Simulation summary

HSE06@PBE gives Ruddlesden-Popper Ba2ZrO4 a theoretical band gap of 4.97 eV.
PBE predicts that a (110)-oriented film of CsCl (approx. thickness 8 Å, Ag instead of the outermost Cs) has an electron affinity of 6.23 eV.